Calculated properties

* TiNb2C2 (space group R-3m): r²SCAN logarithmic moment ω_log of the Eliashberg spectral function at the r2SCAN level 31.4 meV, electron–phonon coupling constant times mean square phonon energy in r2SCAN 459 meV²
* ZrNbC₂ (space group R-3m, No. 166): r²SCAN logarithmic moment ω_log of the Eliashberg spectral function at the r2SCAN level 32.3 meV, r2SCAN London penetration depth λL in the clean limit 44 nm, clean-limit coherence length (r2SCAN) 88 nm, superconducting gap variation over the Fermi surface (r2SCAN) 32 %, electron–phonon coupling constant times mean square phonon energy in r2SCAN 1287 meV²
* TiTa₂C₃ (space group P-3m1, No. 164): r²SCAN logarithmic moment ω_log of the Eliashberg spectral function at the r2SCAN level 27.7 meV, r2SCAN London penetration depth λL in the clean limit 37 nm, clean-limit coherence length (r2SCAN) 105 nm, superconducting gap variation over the Fermi surface (r2SCAN) 31 %, electron–phonon coupling constant times mean square phonon energy in r2SCAN 1274 meV²
* Nb₆PdPt (space group Pm-3, No. 200): r²SCAN logarithmic moment ω_log of the Eliashberg spectral function at the r2SCAN level 14.1 meV, r2SCAN London penetration depth λL in the clean limit 101 nm, clean-limit coherence length (r2SCAN) 12 nm, superconducting gap variation over the Fermi surface (r2SCAN) 35 %, electron–phonon coupling constant times mean square phonon energy in r2SCAN 318 meV²